Simulation summary

Within r²SCAN, CaPtAl intermetallic in Pnma, No. 62 is found to have a per-atom electron population of the occupied Pt(5d) states of 9.2, a Pt 5d-band center vs. E$_{F}$ (occupied states) of -3.59 eV, a per-atom electron population of the occupied Al(3p) states of 2.4 and an Al 3p-band center vs. E$_{F}$ (occupied states) of -3.03 eV. Sr$_{2}$AuIn$_{3}$ intermetallic in Fmmm, No. 69 was studied in r²SCAN, where its ΔH$_{f}$ equals -0.6 eV/atom. Within r²SCAN, Mg$_{3}$Ni$_{8}$Sn intermetallic in R3m, No. 160 is found to have a volume of 13 A^3/atom. Within r²SCAN, the rhodium palladium silicide RhPd$_{3}$Si$_{2}$ in Pmc2$_{1}$, No. 26 is found to have an interband ε$_{2}$ at 0.5 eV of 50, an interband ε$_{2}$ at 0.75 eV of 31, an interband ε$_{2}$ at 1 eV of 24, an interband ε$_{2}$ at 1.25 eV of 26, an interband ε$_{2}$ at 1.5 eV of 27 and an interband ε$_{2}$ at 2 eV of 18. Cs3Ag2AcF9 in P-3m1 was studied in r²SCAN, where its Ag atomic magnetic moment μ(Ag) equals 0.31 μ_B. KZn3(CO3)4 in R32 was studied in r²SCAN, where its calculated energy band gap equals 0.0 eV. the strontium calcium yttrium telluride Sr$_{4}$CaY$_{3}$Te$_{8}$ in R-3m, No. 166 was studied in r2SCAN+rVV10, where its PDOS(E$_{F}$) of strontium 4d orbitals per eV per atom of Sr equals 0.37, its PDOS(E$_{F}$) of calcium 3d orbitals per eV per atom of Ca equals 0.28, its PDOS(E$_{F}$) of yttrium 4d orbitals per eV per atom of Y equals 1.23, its PDOS(E$_{F}$) of tellurium 5s orbitals per eV per atom of Te equals 0.004 and its PDOS(E$_{F}$) of tellurium 5p orbitals per eV per atom of Te equals 0.057. V2Ni6Ir in C2/m was studied in r²SCAN, where its unscreened Drude plasma energy equals 2.98 eV, its minimum unscreened ħω_p over polarizations equals 2.74 eV, its localized surface plasmon resonance quality factor −ε$_{1}$/ε$_{2}$ at 633 nm equals 0.13, its opaque-surface solar absorptance α$_{sol}$ equals 32 %, its visible light transmittance of a 10 nm film equals 9 % and its bandwidth of hyperbolic dispersion equals 0.00 eV. Within r2SCAN+U shifted to the HSE06 gap, MnSnSbO$_{6}$ in C2/c, No. 15 is found to have a calculated energy difference ΔE (absorption onset minus band gap) of 0.25 eV, a photon energy at which the direct absorption coefficient reaches 10 μm⁻¹ of 2.80 eV, an α at 589 nm (direct transitions only) of 0.00 per μm and a theoretical maximum power conversion efficiency of a 0.5 μm thick solar cell from direct absorption of 11.6 %. rock-salt GaN in Fm-3m, No. 225 was studied in r2SCAN shifted to the HSE06 gap, where its α at 589 nm (direct transitions only) equals 0.00 per μm and its theoretical maximum power conversion efficiency of a 0.5 μm thick solar cell from direct absorption equals 0.0 %. YMgCuAu in F-43m was studied in r²SCAN, where its colour parameter L* equals 79, its a* coordinate in CIELAB color space equals 7, its colour coordinate b* equals 32 and its C*$_{ab}$ equals 33. CaY2MgO in P4/mmm was studied in r²SCAN, where its real part of the relative permittivity at 633 nm equals 3.5 and its dielectric loss factor ε″ at 633 nm wavelength equals 17.